| Formula | Case | Functional | Remark | Result |
|---|---|---|---|---|
| solid C8H18S2Te (SMILES CC(C)(C)S[Te]SC(C)(C)C) | crystalline molecular solid, C2/c symmetry, primitive-cell Z = 2 | r²SCAN+rVV10//rev-vdW-DF2 | the same calculation in rev-vdW-DF2 missed its lab check on differences between like compounds | static sublimation energy without vibrational contributions 103.7 kJ mol⁻¹; sublimation enthalpy ΔH_sub at 298 K 99.2 kJ mol⁻¹ |
| solid Ti(OCH2tBu)2(C6H6NO)2 (C6H6NO has SMILES [O-]Cc1ccccn1) | molecular crystal, space group Cₛ⁴ (Cc), Z = 2 per primitive cell | PBE0-D4//rev-vdW-DF2 | the same calculation in rev-vdW-DF2 missed its lab check on differences between like compounds | static sublimation energy without vibrational contributions 159.0 kJ mol⁻¹; enthalpy of sublimation at 298 K, estimated as the static sublimation energy minus 2RT 154.1 kJ mol⁻¹; DFT-D4 dispersion term in the electronic sublimation energy 158.1 kJ mol⁻¹ |
| solid Hf(hmds)2(NMe2)Cl | molecular crystal, space group P21/c, Z = 8 in the primitive cell, hypothetical structure based on the Zr analogue | rev-vdW-DF2 | this method missed its lab check on differences between like compounds; this functional's sublimation energies depend on the pseudopotentials | static sublimation energy without vibrational contributions 132.8 kJ mol⁻¹; enthalpy of sublimation at 298 K, estimated as the static sublimation energy minus 2RT 127.8 kJ mol⁻¹; negative of the intermolecular lattice energy 138.0 kJ mol⁻¹; negative of the monomer deformation energy in the crystal (−E_def) -5.2 kJ mol⁻¹ |
| sublimation Cu3(C4H2F3N2)3(s) → Cu3(C4H2F3N2)3(g) (C4H2F3N2 has SMILES FC(F)(F)c1cc[n-]n1) | crystalline molecular solid, P21/c symmetry, primitive-cell Z = 8 | r²SCAN+rVV10//rev-vdW-DF2 | the same calculation in rev-vdW-DF2 missed its lab check on differences between like compounds | static sublimation energy without vibrational contributions 198.3 kJ mol⁻¹; enthalpy of sublimation at 298 K, estimated as the static sublimation energy minus 2RT 193.4 kJ mol⁻¹ |
| sublimation 2 Zn(C4H7)2(s) → Zn2C16H28(g) (C4H7 has SMILES [CH-]=C(C)C) | chain structure, space group P21, 16 formula units per primitive cell | r²SCAN-D4//rev-vdW-DF2 | the same calculation in rev-vdW-DF2 missed its lab check on differences between like compounds | static sublimation energy without vibrational contributions 156.5 kJ mol⁻¹; enthalpy of sublimation at 298 K, estimated as the static sublimation energy minus 2RT 151.5 kJ mol⁻¹ |
| solid Pr(phen)(S2CNEt2)3 | crystalline molecular solid, P21/c symmetry, primitive-cell Z = 4 | rev-vdW-DF2 | this method missed its lab check on differences between like compounds; this functional's sublimation energies depend on the pseudopotentials | static sublimation energy without vibrational contributions 266.6 kJ mol⁻¹; enthalpy of sublimation at 298 K, estimated as the static sublimation energy minus 2RT 261.7 kJ mol⁻¹; negative of the intermolecular lattice energy 287.8 kJ mol⁻¹; negative of the monomer deformation energy in the crystal (−E_def) -21.2 kJ mol⁻¹ |
| solid Fe(C15H23Si2)2 (C15H23Si2 has SMILES C[Si](C)(C)c1cc([Si](C)(C)C)[c-]2ccccc12) | crystalline molecular solid, P21/c symmetry, primitive-cell Z = 4 | PBE0-D4//rev-vdW-DF2 | the same calculation in rev-vdW-DF2 missed its lab check on differences between like compounds | static sublimation energy without vibrational contributions 132.3 kJ mol⁻¹; enthalpy of sublimation at 298 K, estimated as the static sublimation energy minus 2RT 127.4 kJ mol⁻¹; DFT-D4 dispersion term in the electronic sublimation energy 158.9 kJ mol⁻¹ |
| the sublimation 1/2 Ca2(iPr-guan)4(s) → CaC18H40N6(g) | molecular crystal, space group P-1, 2 formula units per primitive cell, hypothetical packing copied from the Sr analogue | rev-vdW-DF2 | this method missed its lab check on differences between like compounds; this functional's sublimation energies depend on the pseudopotentials | static sublimation energy without vibrational contributions 186.3 kJ mol⁻¹; enthalpy of sublimation at 298 K, estimated as the static sublimation energy minus 2RT 181.3 kJ mol⁻¹ |
| solid C8H18Cl2N2Sb2 (SMILES CC(C)(C)[N]1[Sb]2([Cl])=[Sb]1([Cl])[N]2C(C)(C)C) | crystalline molecular solid, P21/c symmetry, primitive-cell Z = 12 | rev-vdW-DF2 | this method missed its lab check on differences between like compounds; the crystal's bond lengths may be wrong, to judge by measurements; the molecule's bonding changes as it leaves the crystal; the crystal's structure is less sure, from a coarse mesh; this functional's sublimation energies depend on the pseudopotentials | static sublimation energy without vibrational contributions 118.0 kJ mol⁻¹; enthalpy of sublimation at 298 K, estimated as the static sublimation energy minus 2RT 113.0 kJ mol⁻¹; negative of the intermolecular lattice energy 160.1 kJ mol⁻¹; negative of the monomer deformation energy in the crystal (−E_def) -42.2 kJ mol⁻¹ |
| solid Pd(C11H11N2)(hfac) (C11H11N2 has SMILES Cc1cc(C)c(-c2ccccn2)[n-]1) | disordered molecular crystal modeled as ordered, space group P21/c, 4 formula units in the primitive cell | r²SCAN+rVV10//rev-vdW-DF2 | the same calculation in rev-vdW-DF2 missed its lab check on differences between like compounds | static sublimation energy without vibrational contributions 163.3 kJ mol⁻¹; enthalpy of sublimation at 298 K, estimated as the static sublimation energy minus 2RT 158.3 kJ mol⁻¹ |
| solid Dy(C17H29)2(BH4) (C17H29 has SMILES CC(C)(C)c1cc(C(C)(C)C)[c-](C(C)(C)C)c1) | crystalline molecular solid, C2/c symmetry, primitive-cell Z = 2 | r²SCAN+rVV10//rev-vdW-DF2 | the same calculation in rev-vdW-DF2 missed its lab check on differences between like compounds | static sublimation energy without vibrational contributions 165.5 kJ mol⁻¹; enthalpy of sublimation at 298 K, estimated as the static sublimation energy minus 2RT 160.6 kJ mol⁻¹ |
| solid Os(C5Me5)(C11H11) (C11H11 has SMILES Cc1ccc(C)[c-]2cccc12) | molecular crystal, space group P21/c, Z = 4 in the primitive cell, hypothetical structure based on the Ru analogue | rev-vdW-DF2 | this method missed its lab check on differences between like compounds; this functional's sublimation energies depend on the pseudopotentials | static sublimation energy without vibrational contributions 122.3 kJ mol⁻¹; enthalpy of sublimation at 298 K, estimated as the static sublimation energy minus 2RT 117.3 kJ mol⁻¹; negative of the intermolecular lattice energy 126.1 kJ mol⁻¹; negative of the monomer deformation energy in the crystal (−E_def) -3.8 kJ mol⁻¹ |
| solid Co2(C11H28Si4)(CO)6 (C11H28Si4 has SMILES C#C[Si]([Si](C)(C)C)([Si](C)(C)C)[Si](C)(C)C) | 8-formula-unit primitive cell of the Pbca molecular solid | r²SCAN-D4//rev-vdW-DF2 | the same calculation in rev-vdW-DF2 missed its lab check on differences between like compounds | static sublimation energy without vibrational contributions 112.8 kJ mol⁻¹; enthalpy of sublimation at 298 K, estimated as the static sublimation energy minus 2RT 107.8 kJ mol⁻¹; DFT-D4 dispersion term in the electronic sublimation energy 82.6 kJ mol⁻¹ |
| sublimation 1/2 Mn2(C9H20N3)2(hmds)2(s) → MnC15H38N4Si2(g) (C9H20N3 has SMILES CCN(CC)C(=[N-])N(CC)CC) | crystalline molecular solid, P-1 symmetry, primitive-cell Z = 2 | r²SCAN+rVV10//rev-vdW-DF2 | the same calculation in rev-vdW-DF2 missed its lab check on differences between like compounds; the crystal's bond lengths may be wrong, to judge by measurements | static sublimation energy without vibrational contributions 227.3 kJ mol⁻¹; enthalpy of sublimation at 298 K, estimated as the static sublimation energy minus 2RT 222.3 kJ mol⁻¹ |
| solid Hf(C16H34N2O2)2 (C16H34N2O2 has SMILES CN(CCN(C)CC([O-])C(C)(C)C)CC([O-])C(C)(C)C) | molecular lattice, sp. gr. P-1, primitive-cell Z = 2, hypothetical packing borrowed from the Zr congener, ordered version of a disordered structure | r²SCAN+rVV10//rev-vdW-DF2 | the same calculation in rev-vdW-DF2 missed its lab check on differences between like compounds | static sublimation energy without vibrational contributions 170.5 kJ mol⁻¹; enthalpy of sublimation at 298 K, estimated as the static sublimation energy minus 2RT 165.5 kJ mol⁻¹ |
| solid Cd(C6H10NS2)2(py) (C6H10NS2 has SMILES S=C([S-])N1CCCCC1) | molecular crystal, space group P21/c, 4 formula units per primitive cell | PBE0-D4//rev-vdW-DF2 | the same calculation in rev-vdW-DF2 missed its lab check on differences between like compounds | static sublimation energy without vibrational contributions 187.8 kJ mol⁻¹; enthalpy of sublimation at 298 K, estimated as the static sublimation energy minus 2RT 182.8 kJ mol⁻¹; DFT-D4 dispersion term in the electronic sublimation energy 190.6 kJ mol⁻¹ |